| crystal | space group | case | functional | surface formation energy [J/m²] |
|---|---|---|---|---|
| Cs3B2C6 | R-3m | (0001) surface, another cut | r2SCAN+rVV10 | 0.1 |